non-crystalline In–Ga–Zn oxide with [In]:[Ga]:[Zn] = 1:4:1, H atom (neighbours Ga at 1.77 Å (which has 5 O), In at 1.87 Å (5 O), Ga at 2.16 Å (4 O); nearest O at 2.33 and 2.46 Å) at interstitial H (charge -1; as H on metal; nearest metals Ga at 1.8 Å, In at 1.9 Å, Ga at 2.2 Å, Ga at 3.2 Å and Ga at 3.3 Å) / HSE06 on r2SCAN geometries (remark: such values missed their lab check, which had only other elements; a learned potential made the glass; usually not the lowest form at this charge; includes a lasting rearrangement of the glass) / ²H quadrupolar coupling constant (C_Q) 0.067 MHz / η_Q 0.41
monoclinic P21/c Hf0.5Zr0.5O2 with 6.25% cation-site K doping and 4.69% of O sites vacant for charge compensation, stress-free, one quasi-random Hf15Zr15K2O61 cell / DFT (PBEsol) / direction-averaged clamped-strain static permittivity 18.9 / minimum principal value of the static relative permittivity tensor at fixed strain 16.1 / intermediate principal low-frequency dielectric constant at constant strain, ionic plus electronic 20.1 / maximum principal value of the clamped static dielectric tensor (constant strain) 20.4